the Co-Cu compound Co3Cu in P-3m1, No. 164 (biaxially strained by -0.75% in the (11-20) plane) was studied in PBEsol, where its out-of-plane strain normal to (11-20) equals 0.603 %.
the strontium calcium hydride SrCaH4 in Pmn21, No. 31 was studied in PBEsol (remark: without LO-TO splitting), where its highest Γ-point phonon frequency equals 1105 cm⁻¹.
Within mBJ, anatase titania (ε_[001] = -2%, uniaxial) is found to have a computed Eg^dir of 3.534 eV. In the lab, unstrained TiO2 (anatase, I41/amd) shows a smallest direct gap of 3.5 eV.
Within PBE, the lead hafnium titanium oxide Pb2HfTiO6 in Pmm2, No. 25 (biaxially strained by -1.6% in the (001) plane) is found to have a lattice parameter a of 3.989 Å, a unit cell dimension b of 7.883 Å, a c lattice constant of 4.460 Å, a mass per unit volume of 8.723 g/cm^3, an avg. NN distance rNN of 2.041 Å and a shortest Pb–neighbor distance in the first coordination shell of 2.498 Å.
Within PBEsol, wurtzite boron phosphide in P63mc, No. 186 is found to have a conduction-band effective mass of 0.34 mₑ. Measurements on BP (zincblende, F-43m) find an electron mass of 0.67 m_e (300 K).
Within PBE, the magnesium cadmium zinc sulfide MgCd2ZnS4 in Pmmm, No. 47 (at p = 6 GPa) is found to have an average volume per atom of 18 Å³/atom.
V2FeSi in Fm-3m was studied in PBEsol (remark: not the ground state), where its magnetic moment equals 0.4 μB/atom.
Within LDA (VWN)+SOC, WC-type NbN in P-6m2 is found to have a DOS near EF (about ±0.2 eV) of 0.122 states/eV per atom.